Computed values

Crystal; Case; Method; Remark; Result
Ge(100)-2×1 covered by OH and H (one each per dimer), same-side OH arrangement along the dimer row; reaction O-H* + Zr(NMe2)4 → O-Zr(NMe2)3* + HNMe2 (first ligand exchange), 1.28 nm² cell; r²SCAN+rVV10; "this method missed its lab check on barriers; no saddle was found; the barrier from the intact adsorbed state is unknown"; "activation barrier (from the start of the path) 0.00 eV; overall barrier (largest rise from any state to a later one, desorption included) 0.96 eV"
α-cristobalite SiO2(101) with a single-silanol density of 4.9 nm⁻²; "reaction Ga-O-H* + Sn(NMe2)4 → Ga-O-Sn(NMe2)3* + HNMe2 (next cycle's ligand exchange; following O-H* + GaMe3 → O-GaMe2* + CH4 and then O-GaMe2* + H2O → O-GaMe(OH)* + CH4 and then O-GaMe(OH)* + H2O → O-Ga(OH)2* + CH4; the grafted Ga is bonded to one O and one OH of the surface), 1.63 nm² cell"; HSE06-D3(BJ)//r²SCAN+rVV10 with a ωB97M-V cluster correction; "r2SCAN+rVV10 missed its lab check on barriers; a barrierless path may exist; a lower path may exist; the starting surface has a lower form"; "activation barrier (from the adsorbed state) 0.58 eV; transition-state energy (relative to the separated reactants) -1.44 eV; reverse barrier (from the adsorbed products) 1.19 eV; overall barrier (largest rise from any state to a later one, desorption included) 1.19 eV"
β-Si3N4(0001) with 6.0 NH2 and 6.0 NH per nm²; reaction N-H* + Ta(NtBu)(NEt2)3 → N-Ta(NHtBu)(NEt2)3* (addition across a double bond), 1.50 nm² cell; r²SCAN+rVV10; not checked against measurements; "activation barrier (from the adsorbed state) 1.70 eV; transition-state energy (relative to the separated reactants) 0.68 eV; reverse barrier 0.39 eV; overall barrier (largest rise from any state to a later one) 1.70 eV"
hydroxylated alpha-Al2O3 (0001) surface with 15.3 bridging OH groups per square nanometre; reaction O-H* + Mn(EtCp)2 → O-Mn(EtCp)* + EtCpH (first ligand exchange), 1.37 nm² cell; ωB97M-V//r²SCAN+rVV10; "r2SCAN+rVV10 missed its lab check on barriers; crowded by its periodic images"; "activation barrier (from the adsorbed state) 1.18 eV; reverse barrier (from the adsorbed products) 1.32 eV; overall barrier (largest rise from any state to a later one, desorption included) 1.18 eV"